Calculated properties

Ge dangling bond (backed by two Si and one Ge) with added OH near the interface of SiO2 on relaxed Si0.75Ge0.25(001), Si0.75Ge0.25 side of interface 1, d = 0.9 Å | r2SCAN meta-GGA (remark: one site in one model; one charge is only metastable; a lower structure may be missing; the passivant also bonds to other atoms; its rebonding leaves an atom further out short of a bond; the same calculation in HSE06 missed its lab check) | E(+1/0) − E_V, with E_V of Si0.75Ge0.25: -0.61 eV